Experiment gives SnSe2 (P-3m1) a formation enthalpy of -124.7 kJ/mol (298 K). At the r²SCAN+rVV10 level, 4H-SnSe2 [P63mc] shows a formation energy from the elements of -0.44 eV per atom.

According to r²SCAN, LaCo2As2 [I4/mmm] has an average on-site harmonic force constant for lanthanum of 98 N/m, an average on-site harmonic force constant for cobalt of 134 N/m and an average on-site harmonic force constant for arsenic of 163 N/m.

At the HSE06 + spin-orbit coupling level, Li2CdSn [No. 216] shows an intrinsic S at 300 K of 18 uV/K, an intrinsic S at 600 K of 31 uV/K and an intrinsic S at 900 K of 31 uV/K.

At the r²SCAN level, Mg4P6N12Se [No. 217] (remark: signs depend on the cell's orientation) shows a Pockels tensor component r41 (electronic part) of -0.76 pm/V.

At the r²SCAN level, La3(TeO6)(BO3) [No. 173] shows a u_rms of O along c at 298 K of 0.094 Å and an rms vibrational amplitude of oxygen in a direction perpendicular to c at 298 K of 0.093 Å.

At the r²SCAN level, ZnGaAlSe4 [I-4] shows a largest thickness-shear coupling k² of 0.2 %, a largest thin-film piezoelectric coefficient e_31,f of 0.09 C/m² and a maximum piezoelectric energy-harvesting figure of merit (FOM) of 0.09 GPa.

At the HSE06 + spin-orbit coupling level, Mo3Al8 [No. 12] shows an intrinsic carrier concentration at 300 K of 4e+17 cm⁻³, an intrinsic carrier concentration at 600 K of 9e+18 cm⁻³ and an intrinsic carrier concentration at 900 K of 3.6e+19 cm⁻³.

According to HSE06, BaCoIrO6 [No. 149] has a high-frequency relative permittivity of 7.33, a refractive index of 2.71, a birefringence of 0.972, a sub-bandgap reflectance of 0.212 and an electronic polarizability volume of 20.5 Å³ per formula unit.